Computed values

| crystal | space group | case | functional | remark | result |
|---|---|---|---|---|---|
| diamond cubic silicon | Fd-3m, #227 | Ge–N defect pair (Ge_Si–N_i), charge 0, Cs symmetry, local vibrational mode: the highest of 3 found about its light atoms | DFT (r2SCAN) | further local modes may be missing | harmonic wavenumber shift Δν for ¹⁵N-for-¹⁴N substitution at the defect's nitrogen atom -22.9 cm^-1; change in harmonic wavenumber when one silicon-28 atom 1.73 Å from the defect's nitrogen is replaced by silicon-30 -3.7 cm^-1 |
| monoclinic gallia | - | C–H defect pair (C_O–H_i), charge -1, at a 3-fold site of O, Cs symmetry, local vibrational mode: the 2nd highest of 4, a bend or wag of H across its bond to C | DFT (r2SCAN) | - | Δω_harm (¹²C→¹³C at defect C) -13.2 cm^-1 |
| cubic diamond (carbon) | - | interstitial H (H_i), charge 0, D3d symmetry, local vibrational mode: the only one | DFT (r2SCAN) | rough, as the stretch pulls hard on its neighbours | H→D isotope shift of the defect's harmonic vibrational frequency -762.9 cm^-1; harmonic H/D frequency ratio with the defect's H replaced by D 1.399 |
| alpha-gallium(III) nitride | - | Ge–Li defect pair (Ge_Ga–Li_Ga), charge -1, Cs symmetry, local vibrational mode: the 5th highest of 8, mainly a stretch of N-Li, in a phonon gap | DFT (r2SCAN) | its lab check passed, but had no case like this | harmonic isotope shift for ⁷Li → ⁶Li substitution at the defect Li site 11.5 cm^-1; isotopic shift in harmonic frequency on replacing ¹⁴N with ¹⁵N at a site 2.08 Å from the defect's Li -7.4 cm^-1 |
| α-quartz silicon dioxide | - | C–Sn defect pair (C_Si–Sn_Si), charge +1, C1 symmetry, local vibrational mode: the highest of 2 | DFT (r2SCAN) | its lab check passed, but had no case like this | Δω_harm (¹²C→¹³C at defect C) -41.3 cm^-1 |
| wurtzite zinc(II) oxide | P63mc, #186 | Li–N defect pair (Li_Zn–N_O), charge -1, C3v symmetry, local vibrational mode: the 2nd highest of 4, 2-fold degenerate, in a phonon gap | DFT (r2SCAN) | its lab check passed, but had no case like this | harmonic wavenumber shift Δν for ¹⁵N-for-¹⁴N substitution at the defect's nitrogen atom -0.3 cm^-1; harmonic isotope shift for ⁷Li → ⁶Li substitution at the defect Li site 3.5 cm^-1 |
| MgO | Fm-3m | B on Mg's site next to a vacancy of O, charge +3, Cs symmetry, local vibrational mode: the 4th highest of 4 | DFT (r2SCAN) | its lab check passed, but had no case like this | ¹¹B→¹⁰B isotope shift of the harmonic frequency for the defect's B atom 22.2 cm^-1 |
| 4H-silicon carbide | - | C–O defect pair (C_i–O_i), 4H polytype, charge 0, C1 symmetry, local vibrational mode: the 5th highest of 6, mostly of atoms other than the defect's C and O, in a phonon gap | DFT (r2SCAN) | its lab check passed, but had no case like this | Δω_harm (¹²C→¹³C at defect C) -1.7 cm^-1 |
| IGZO | P2/m, #10 | vacancy–H defect pair (V_Ga–H_i), Ga and Zn ordered in rows, charge -2, Cs symmetry, local vibrational mode: the highest of 3, mainly a stretch of O-H | DFT (r2SCAN) | - | H→D isotope shift of the defect's harmonic vibrational frequency -928.2 cm^-1; harmonic H/D frequency ratio with the defect's H replaced by D 1.373; Δω_harm (¹⁶O → ¹⁸O at an O site 0.98 Å from the defect H) -11.4 cm^-1 |
| bixbyite indium sesquioxide | Ia-3, #206 | N–Si defect pair (N_O–Si_In), charge 0, C1 symmetry, local vibrational mode: the 4th highest of 7 found about its light atoms | DFT (r2SCAN) | its lab check passed, but had no case like this; the structure may be metastable in r2SCAN | ²⁸Si→³⁰Si isotope shift of the harmonic frequency for the defect's Si atom -5.4 cm^-1; harmonic wavenumber shift Δν for ¹⁸O-for-¹⁶O substitution at a neighboring oxygen atom -18.3 cm^-1 |
| hafnium orthosilicate | I41/amd, #141 | interstitial H (H_i), charge +1, C1 symmetry, local vibrational mode: the 2nd highest of 4, a bend or wag of H across its bond to O | DFT (r2SCAN) | - | Δω_harm (¹⁶O → ¹⁸O at an O site 1.00 Å from the defect H) -3.2 cm^-1 |
| zinc-blende SiGe | F-43m | B on Ge's site next to interstitial H, an ordered alloy, charge 0, C3v symmetry, local vibrational mode: the 6th highest of 6, in a phonon gap | DFT (r2SCAN) | its lab check passed, but had no case like this | ¹¹B→¹⁰B isotope shift of the harmonic frequency for the defect's B atom 1.2 cm^-1; change in harmonic wavenumber when one silicon-28 atom 1.63 Å from the defect's hydrogen is replaced by silicon-30 -3.9 cm^-1 |
| β-silicon nitride | - | vacancy–H defect pair (V_N–H_i), charge -3, Cs symmetry, local vibrational mode: the 2nd highest of 2, a bend or wag of H across its bond to Si, in a phonon gap | DFT (r2SCAN) | its lab check passed, but had no case like this | harmonic wavenumber shift on replacing a nearby ¹⁴N with ¹⁵N -4.1 cm^-1 |
| zinc telluride | F-43m, #216 | N–H defect pair (N_Te–H_i), charge 0, C3v symmetry, local vibrational mode: the 4th highest of 5 | DFT (r2SCAN) | - | H→D isotope shift of the defect's harmonic vibrational frequency -9.7 cm^-1; harmonic H/D frequency ratio with the defect's H replaced by D 1.027; harmonic wavenumber shift Δν for ¹⁵N-for-¹⁴N substitution at the defect's nitrogen atom -9.9 cm^-1 |
| o-hafnium dioxide | Pca21, #29 | Si–H defect pair (Si_Hf–H_i), charge -1, C1 symmetry, local vibrational mode: the 6th highest of 6, mainly a stretch of O-Si | DFT (r2SCAN) | its lab check passed, but had no case like this; may lie within the host's longitudinal optical band | ²⁸Si→³⁰Si isotope shift of the harmonic frequency for the defect's Si atom -8.6 cm^-1; Δω_harm (¹⁶O → ¹⁸O at an O site 1.67 Å from the defect Si) -25.1 cm^-1 |
| 2H-tungsten disulphide | P63/mmc, #194 | vacancy–H defect pair (V_S–H_i), 2H polytype, at the measured lattice, charge +1, C3v symmetry, local vibrational mode: the highest of 2 | DFT (r2SCAN) | - | H→D isotope shift of the defect's harmonic vibrational frequency -321.9 cm^-1; harmonic H/D frequency ratio with the defect's H replaced by D 1.410 |
| monoclinic zirconium oxide | - | O self-interstitial (O_i), charge +2, C1 symmetry, local vibrational mode: the only one | DFT (r2SCAN) | its lab check passed, but had no case like this; may lie within the host's longitudinal optical band | harmonic ¹⁶O → ¹⁸O isotope shift for the defect O atom -23.0 cm^-1 |
| h-boron nitride | P63/mmc, #194 | interstitial H (H_i), at the measured lattice, charge +1, C3v symmetry, local vibrational mode: the only one, mainly a stretch of N-H | DFT (r2SCAN) | - | H→D isotope shift of the defect's harmonic vibrational frequency -862.0 cm^-1; harmonic H/D frequency ratio with the defect's H replaced by D 1.373; isotopic shift in harmonic frequency on replacing ¹⁴N with ¹⁵N at a site 1.04 Å from the defect's H -6.1 cm^-1 |
| HfZrO4 | Pc | Sc on Hf's site next to interstitial H, polar orthorhombic phase, Hf and Zr in alternate (001) planes, charge 0, C1 symmetry, local vibrational mode: the highest of 3, mainly a stretch of O-H | DFT (r2SCAN) | - | H→D isotope shift of the defect's harmonic vibrational frequency -987.8 cm^-1; harmonic H/D frequency ratio with the defect's H replaced by D 1.376; Δω_harm (¹⁶O → ¹⁸O at an O site 0.97 Å from the defect H) -11.2 cm^-1 |
| alpha-aluminium oxide | - | C–Ga defect pair (C_O–Ga_Al), charge -2, C1 symmetry, local vibrational mode: the highest of 2 | DFT (r2SCAN) | its lab check passed, but had no case like this; the structure may be metastable in r2SCAN | Δω_harm (¹²C→¹³C at defect C) -32.5 cm^-1 |
| rutile stannic oxide | - | interstitial H (H_i), charge +1, Cs symmetry, local vibrational mode: the 2nd highest of 3, a bend or wag of H across its bond to O | DFT (r2SCAN) | - | H→D isotope shift of the defect's harmonic vibrational frequency -319.8 cm^-1; harmonic H/D frequency ratio with the defect's H replaced by D 1.376; Δω_harm (¹⁶O → ¹⁸O at an O site 0.99 Å from the defect H) -1.9 cm^-1 |
| molybdenite (molybdenum(IV) sulfide) | P63/mmc, #194 | N–Ta defect pair (N_S–Ta_Mo), 2H polytype, at the measured lattice, charge 0, Cs symmetry, local vibrational mode: the highest of 4, mainly a stretch of Ta-N | DFT (r2SCAN) | - | harmonic wavenumber shift Δν for ¹⁵N-for-¹⁴N substitution at the defect's nitrogen atom -19.4 cm^-1 |
| w-aluminum nitride | - | interstitial C (C_i), charge 0, Cs symmetry, local vibrational mode: the only one, mainly a stretch of N-C | DFT (r2SCAN) | the ground state's spin is unsure | Δω_harm (¹²C→¹³C at defect C) -29.1 cm^-1; isotopic shift in harmonic frequency on replacing ¹⁴N with ¹⁵N at a site 1.31 Å from the defect's C -25.9 cm^-1 |
| zinc-blende GaAs | F-43m | As on Ga's site next to O on As's site, charge -1, Cs symmetry, local vibrational mode: the highest of 2, an asymmetric Ga-O-Ga stretch | DFT (r2SCAN) | may depend on the cell's size and k-points | harmonic ¹⁶O → ¹⁸O isotope shift for the defect O atom -32.1 cm^-1 |
| hexagonal La2O3 | P-3m1 | interstitial H next to interstitial H, charge +2, at a 4-fold site of O, C1 but nearly Cs symmetry, local vibrational mode: the highest of 6, shared by the defect's H and H | DFT (r2SCAN) | - | deuterium isotope shift of the vibrational frequency in the harmonic approximation (both defect H atoms replaced by D) -856.6 cm^-1; ν(H)/ν(D) (harmonic, H → D at both defect H atoms) 1.369; Δω_harm (¹⁶O → ¹⁸O at an O site 0.99 Å from the defect H) -8.2 cm^-1 |